We ran HSEsol on YTaAs in No. 139 ((001)-plane biaxial strain: +2.25%) and found that its strain-induced change in total energy is 16.95 meV per atom and its half-trace of the in-plane stress tensor (compression negative) is 5.829 GPa.